At the DFT-PBE level, SrCaHfGeO6 (F-43m) (remark: doubtful: the cell and its end members may not have kept one structure) shows a ΔH_mix relative to Sr2HfGeO6 (Fm-3m) and Ca2HfGeO6 (Fm-3m) of 2.428 meV atom⁻¹.